Calculated properties

Ir2KP2 (No. 139), (001) face, a different cut
functional: r2SCAN
surface formation energy: 0.57 J/m^2

Be-doped (10^18.8 cm⁻³) GaAs alloyed with 20% GaP and grown at 1000 °C with an anion share of 0.4
functional: VASP (PBEsol)
log₁₀(p/cm⁻³): 18.80
chemical-potential supersaturation: -0.853 eV

Pt2GeTe (P3m1)
functional: r2SCAN
magnetization M: 0.00 μB/atom

Li-doped (10^15 cm⁻³) CuI alloyed with 30% CuBr and grown at 200 °C with an anion share of 0.8
functional: VASP (PBEsol with hybrid band edges)
log₁₀(p/cm⁻³): 18.26
acceptor binding energy: 0.176 eV
log10 of the number of compensating elementary charges per cm³: 17.08

ScNaTe2 (No. 166)
functional: HSE06
calculated smallest direct gap: 2.15 eV

MgNa2S2 (No. 156)
functional: r²SCAN+rVV10
calculated electronic band gap: 2.84 eV

InNi2Tb5 (No. 140)
functional: r2SCAN
theoretical density: 8.64 g/cc
energy relative to competing phases: 30 meV atom⁻¹
DOS at EF: 0.93 per eV per atom

1.6-micrometre layer of AlGaAs2 containing 1 × 10¹⁵ dopant atoms per cubic centimetre
functional: band-to-band tunnelling in the simulated diode, from HSE06-matched PBE bands
remark: an upper limit
log10 tunnel current at BV: -20 A/cm²

Ni2CoV (No. 63)
functional: r2SCAN
max. atomic moment: 1.36 μB
magnetization: 0.00 T
abs((N_↑ − N_↓)/(N_↑ + N_↓)) at EF: 0.0 %

Pt2Gd5Sb (No. 140)
functional: r2SCAN
enthalpy of formation: -1.04 eV per atom

SrAl2 (Imma)
functional: r2SCAN
bulk modulus B: 47 GPa
shear modulus: 37 GPa
Young's modulus (Y): 88 GPa

+0.5%-strained H3C–Si–NH–Si(O)–Br dimer structure
functional: PBE
ΔE(strain + steric): 1.00 eV per dimer
ionization energy: 4.65 eV